Calculated properties

Formula, Symmetry, System, Method, Remark, Result, measured
Tl2CdTiS4, No. 121, -, DFT-r2SCAN, -, volume per atom 25.2 Å³/atom, -
Pb2MoO5, I4mm, -, GW (G₀W₀@HSE06), -, calculated lowest direct bandgap 4.359 eV, -
Ni5Pd, No. 123, ferromagnetic configuration, DFT-r2SCAN, -, net magnetic moment μ 0.66 μ_B/atom, -
boron monoselenide, No. 166, P = 4 GPa, PBEsol+D3, -, electron effective mass 0.32 m₀, -
Mn6SiGeC2, No. 121, (001) plane strained biaxially by +3%, DFT (LDA), -, net magnetic moment μ 1.10 μ_B/atom, -
HfZr3SnO10, No. 160, -, DFT-PBEsol, -, electron effective mass 2.04 m₀, -
Al2SiO5, No. 58, P = 16 GPa, GW (G₀W₀@HSE06), -, calculated lowest direct bandgap 8.556 eV; median of the optical transition energies 17.50 eV, "Al2SiO5 (andalusite, Pnnm) at ambient pressure: band gap = 9.2 eV (300 K, normal-incidence specular reflectance)"
MgIn2HfO6, R-3, -0.5% uniaxial strain along [1-100], DFT-HSE06, -, a 5.394 Å; c-axis length 14.65 Å; mass per unit volume 7.108 g/cm³; avg. NN distance r_NN 2.083 Å; minimum first-shell distance around O 2.078 Å; first-shell O bond distance (max.) 2.368 Å, -
MnFe2Al3, No. 65, P = 2 GPa, WC, -, volume per atom 11.8 Å³/atom, -
HfNi5As, No. 123, -, vdW-DF2, -, density of states N(E) averaged over approximately E_F ± 0.2 eV 0.493 states/eV per atom, -
Cs2Rb2KCuAs2, No. 166, -, DFT-HSE06, -, calculated VBM–CBM gap 1.16 eV, -
KLi3S2, No. 166, -, vdW-DF-C09, -, heat of formation -1.42 eV/atom, -
SrYMg4Pd2, No. 38, -, MACE-MPA-0 (machine-learned potential), without LO-TO splitting, top zone-centre optical mode 228 cm-1, -
ZnSnCl6, No. 148, (0001) plane strained biaxially by +1.5%, DFT-HSE06, -, volume per atom 24.1 Å³/atom, -
Li2TiBr6, No. 162, -, rev-vdW-DF2, without LO-TO splitting, top zone-centre optical mode 318 cm-1, -
RbCuWO4, I-4, "+3% biaxial strain in the (001) plane, other dimensions held", DFT-PBEsol, -, energy relative to the unstrained structure 4.058 meV per atom; average in-plane stress (tensile positive) 1.401 GPa, -